{"compound": "rhombohedral Co3Pt2Ni3", "space_group": "R-3m", "method": "AM05", "net magnetic moment μ [μ_B/atom]": 1.00}
{"compound": "tetragonal RhPdP", "space_group": "P4/nmm", "method": "DFT-PBEsol", "density of states N(E) averaged over approximately E_F ± 0.2 eV [states/eV per atom]": 0.160, "isotropic shear modulus μ (Hill approximation) [GPa]": 63.84, "polycrystalline Young's modulus (Hill) [GPa]": 173.1, "elastic stiffness c11 [GPa]": 270.0, "elastic stiffness c12 [GPa]": 161.1, "elastic stiffness c13 [GPa]": 140.9}
{"compound": "tetragonal U2Ru2Ga", "space_group": "P4/mbm", "method": "DFT (LDA)", "density of states N(E) averaged over approximately E_F ± 0.2 eV [states/eV per atom]": 1.596}
{"compound": "trigonal BaMgCu2P2", "space_group": "P-3m1", "system": "under biaxial strain of -3% in the (10-10) plane", "method": "DFT-r2SCAN", "volume [Å³ per atom]": 18.0}
{"compound": "tetragonal TiCo4Al3", "space_group": "P4/mmm", "system": "under biaxial strain of +2.4% in the (110) plane", "method": "r²SCAN+rVV10", "density of states N(E) averaged over approximately E_F ± 0.2 eV [states/eV per atom]": 0.556}
{"compound": "BaSr3Zr4O12", "space_group": "P-42m", "method": "SevenNet-l3i5 (machine-learned potential)", "volume [Å³ per atom]": 14.6}
{"compound": "tetragonal Al5N3Sb2", "space_group": "I4/mmm", "method": "DFT-PBEsol", "formation energy from the elements [eV atom⁻¹]": -0.41}
{"compound": "TaCuAl", "space_group": "Imma", "method": "r²SCAN+rVV10", "volume [Å³ per atom]": 14.2}
{"compound": "Y2CrNiGe4", "space_group": "Amm2", "method": "HISS", "remark": "not the ground state; doubtful: it relaxed to a cell whose proportions differ from the given one's by over 8%", "volume [Å³ per atom]": 18.6}
{"compound": "tetragonal Fe6NiPtN2", "space_group": "P4/mmm", "system": "P4/mmm ordered phase, 33% dissimilar pairs", "method": "DFT-r2SCAN", "net magnetic moment μ [μ_B/atom]": 1.76}
{"compound": "CdCoOS", "space_group": "P4/nmm", "method": "CHGNet 0.3.0 (machine-learned potential)", "lowest q = 0 optical phonon frequency ν_opt (minus sign if imaginary) [1/cm]": 18.01}
{"compound": "orthorhombic ordered Al0.25Ga0.75N", "space_group": "Pmm2", "method": "DFT-PBEsol", "polycrystalline shear wave velocity [km/s]": 4.477, "Debye temperature (elastic) [K]": 663.5}
{"compound": "monoclinic ordered In0.6Sc0.4N", "space_group": "C2/m", "method": "PET-OMAD-S (machine-learned potential)", "isotropic shear modulus μ (Hill approximation) [GPa]": 100.7, "polycrystalline Young's modulus (Hill) [GPa]": 254.2, "ν (Hill average)": 0.262, "polycrystalline longitudinal sound velocity [km/s]": 6.698, "polycrystalline shear wave velocity [km/s]": 3.802, "Debye temperature (elastic) [K]": 549.3}
{"compound": "monoclinic SrO4", "space_group": "P2/m", "method": "r²SCAN-L", "reflectivity at 589 nm [%]": 0.146, "real refractive index (589 nm)": 0.930, "589 nm extinction coefficient": 0.025, "real refractive index (193 nm)": 1.724, "193 nm extinction coefficient": 0.484}
{"compound": "orthorhombic Nb5Ir7", "space_group": "Pmm2", "system": "-2.4% strain applied along the [010] axis", "method": "DFT-r2SCAN", "volume [Å³ per atom]": 15.5}
{"compound": "orthorhombic Na3PuO4", "space_group": "Fmmm", "method": "DFT-PBEsol", "lowest q = 0 optical phonon frequency ν_opt (minus sign if imaginary) [1/cm]": 34.88}
{"compound": "triclinic ZnCu2In2S5", "space_group": "P1", "method": "DFT-r2SCAN", "calculated direct gap E_g,dir [eV]": 0.190}
{"compound": "trigonal La2Au6Al", "space_group": "P-3m1", "system": "-0.8% strain applied along the [0001] axis", "method": "MACE-MPA-0 (machine-learned potential)", "volume [Å³ per atom]": 22.2}
{"compound": "hexagonal VB2", "system": "lattice fixed to that of MnB2", "observed": "unstrained VB2 (P6/mmm): band gap = 0 eV (a metal, no gap)", "method": "DFT-HSE06", "calculated bandgap [eV]": 0.00}
{"compound": "rhombohedral Mo7Co", "space_group": "R-3m", "method": "SevenNet-0 (machine-learned potential)", "remark": "not the ground state; without LO-TO splitting", "top zone-centre optical mode [1/cm]": 194}
{"compound": "cubic Ti3Sn", "space_group": "Pm-3m", "method": "DFT-HSE06", "volume [Å³ per atom]": 17.8}
{"compound": "tetragonal Lu2Ni4InSi3", "space_group": "P-4m2", "method": "DFT-r2SCAN", "density of states N(E) averaged over approximately E_F ± 0.2 eV [states/eV per atom]": 0.512}
{"compound": "zinc-blende AlP", "method": "DFT-r2SCAN", "m_e* [m₀]": 0.32}
{"compound": "tetragonal ordered Hf0.75Zr0.25O2", "space_group": "P-4m2", "system": "under biaxial strain of -3% in the (110) plane, other dimensions fixed", "method": "MACE-MPA-0 (machine-learned potential)", "elastic strain energy [meV per atom]": 30.21, "mean in-plane stress σ_∥ (positive = tensile) [GPa]": -15.43}
{"compound": "Hf3Ge2", "space_group": "P4/mbm", "system": "-3.6% biaxial strain in the (001) plane", "method": "DFT-PBEsol", "volume [Å³ per atom]": 17.6}
{"compound": "triclinic Y4Ta2O11", "space_group": "P-1", "method": "DFT-PBEsol", "remark": "doubtful: the cell isn't fully relaxed", "volume [Å³ per atom]": 12.4}
{"compound": "tetragonal ScPt5As", "space_group": "P4/mmm", "system": "lattice fixed to that of ScPt5P", "method": "DFT-PBEsol", "density of states N(E) averaged over approximately E_F ± 0.2 eV [states/eV per atom]": 0.194, "isotropic shear modulus μ (Hill approximation) [GPa]": 98.75, "polycrystalline Young's modulus (Hill) [GPa]": 263.7, "elastic stiffness c11 [GPa]": 375.3, "elastic stiffness c12 [GPa]": 216.8, "elastic stiffness c13 [GPa]": 210.3}
{"compound": "orthorhombic TaVB4", "space_group": "Pmma", "method": "DFT-HSE06", "density of states N(E) averaged over approximately E_F ± 0.4 eV [states/eV per atom]": 0.291, "isotropic shear modulus μ (Hill approximation) [GPa]": 243.5, "polycrystalline Young's modulus (Hill) [GPa]": 581.0, "ν (Hill average)": 0.193, "polycrystalline longitudinal sound velocity [km/s]": 8.411, "polycrystalline shear wave velocity [km/s]": 5.187}
{"compound": "orthorhombic FeCo6Pd", "space_group": "Pmm2", "method": "DFT-PBEsol", "volume [Å³ per atom]": 11.1}
{"compound": "rhombohedral Au2NiSn", "space_group": "R3m", "system": "+3.6% shear deformation between [1-100] and [0001]", "method": "PBEsol+SOC", "density of states N(E) averaged over approximately E_F ± 0.2 eV [states/eV per atom]": 0.563, "mean magnitude of the group velocity on the Fermi surface [10⁵ m/s]": 5.946}
{"compound": "orthorhombic FeNi2B", "space_group": "Pnma", "system": "under biaxial strain of +1% in the (001) plane", "method": "DFT (LDA)", "net magnetic moment μ [μ_B/atom]": 0.66}
{"compound": "trigonal In3Ga2BAs6", "space_group": "P3m1", "method": "PET-OMAD-S (machine-learned potential)", "lowest q = 0 optical phonon frequency ν_opt (minus sign if imaginary) [1/cm]": 28.50}